Q: What does PBEsol give for a (100) film of BeTl2SiTe4 (about 8 Å thick (on the ordered crystal's own axes))?
A: The EA is 4.80 eV.

Q: What does r²SCAN give for Cd at the Ge position (CdGe) in stannite-type CZGS (on 1 of 4 sublattice sites)?
A: The length of lattice vector a is 5.288 Å, the cell length c is 10.79 Å, the avg. dopant–NN distance (4 neighbors) is 2.475 Å and the relative change in volume per atom is 1.869 %.

Task: estimate the HISS result for the (100) surface of Sr2Ag2Ga (C2/c) (20.0 Å film).
Answer: mean density of states in a window of roughly ±0.2 eV centred on E_F 0.453 states/eV per atom

Task: estimate the PBEsol result for the (11-20) BaSrPdAl surface (R3m, rhombohedral) (6.6 Å thick film).
Answer: work function φ 2.74 eV

Task: estimate the r²SCAN result for Na5HCl4 (I4/mmm, tetragonal).
Answer: formation energy per atom -1.71 eV per atom

Task: estimate the r²SCAN result for Mn3Ni (I4/mmm) (remark: doubtful).
Answer: mean density of states in a window of roughly ±0.4 eV centred on E_F 0.629 states/eV per atom, electron spin polarization in an energy window around E_F -27.81 % and largest single-site spin moment (m_max) 3.681 μ_B

Task: estimate the r²SCAN result for Bi at the As position (BiAs) in Pd7ZnAs2Te2 (I4/mmm, tetragonal) (on 1 of 4 sublattice sites).
Answer: length of lattice vector a 3.944 Å, cell length c 29.70 Å, avg. dopant–NN distance (5 neighbors) 2.679 Å and relative change in volume per atom 2.098 %

Q: What does PBEsol give for the (10-10) surface of CoAuCu4Sn6 (P-3m1) (3.5 Å film)?
A: The average nearest-neighbour interatomic distance is 2.538 Å, the vertical distance between the film's topmost and bottommost nuclei is 2.331 Å and the shortest nearest-neighbor distance is 2.484 Å.